Computed values

Compound  Symmetry  Method  Result
AgAl3As2Te2  P-4m2  r2SCAN+rVV10  average vibrational frequency of the silver atoms 82 cm^-1; average vibrational frequency of the aluminum atoms 292 cm^-1; average vibrational frequency of the arsenic atoms 170 cm^-1; average vibrational frequency of the tellurium atoms 111 cm^-1
Mg2O8SrV2  #110  r2SCAN  average vibrational frequency of the strontium atoms 103 cm^-1; average vibrational frequency of the magnesium atoms 321 cm^-1; average vibrational frequency of the vanadium atoms 426 cm^-1; average vibrational frequency of the oxygen atoms 445 cm^-1
AgF12Rh2  #2  r2SCAN+rVV10  mean phonon frequency 297 cm^-1; Debye temperature from the mean phonon frequency 569 K; widest phononic band gap 80 cm^-1; vibrational energy at 0 K 55.2 meV/atom; heat capacity per unit mass at constant volume and 298 K 0.563 J/(g K)
double perovskite FeO6SbSr2  #14  r2SCAN+U  average vibrational frequency of the strontium atoms 132 cm^-1; average vibrational frequency of the iron atoms 249 cm^-1; average vibrational frequency of the antimony atoms 252 cm^-1; average vibrational frequency of the oxygen atoms 399 cm^-1
ThCr2Si2-type Co2Si2Sr  -  r2SCAN  average vibrational frequency of the strontium atoms 133 cm^-1; average vibrational frequency of the cobalt atoms 229 cm^-1; average vibrational frequency of the silicon atoms 321 cm^-1
D022 VPd3  I4/mmm  r2SCAN  average vibrational frequency of the vanadium atoms 177 cm^-1; average vibrational frequency of the palladium atoms 146 cm^-1
As2Sr3  #164  r2SCAN+rVV10  average vibrational frequency of the strontium atoms 105 cm^-1; average vibrational frequency of the arsenic atoms 125 cm^-1
ordered CdTe0.5Se0.5  #160  r2SCAN+rVV10  average vibrational frequency of the cadmium atoms 97 cm^-1; average vibrational frequency of the tellurium atoms 110 cm^-1; average vibrational frequency of the selenium atoms 139 cm^-1
CdGa4P4S  #160  r2SCAN  average vibrational frequency of the cadmium atoms 104 cm^-1; average vibrational frequency of the gallium atoms 178 cm^-1; average vibrational frequency of the phosphorus atoms 315 cm^-1; average vibrational frequency of the sulfur atoms 267 cm^-1
Cl2F4NaSb  #84  r2SCAN  average vibrational frequency of the sodium atoms 163 cm^-1; average vibrational frequency of the antimony atoms 216 cm^-1; average vibrational frequency of the chlorine atoms 176 cm^-1; average vibrational frequency of the fluorine atoms 303 cm^-1
CeO4Sr2  #55  r2SCAN  average vibrational frequency of the strontium atoms 147 cm^-1; average vibrational frequency of the cerium atoms 166 cm^-1; average vibrational frequency of the oxygen atoms 335 cm^-1
La2MoO6  #14  r2SCAN  average vibrational frequency of the lanthanum atoms 122 cm^-1; average vibrational frequency of the molybdenum atoms 259 cm^-1; average vibrational frequency of the oxygen atoms 398 cm^-1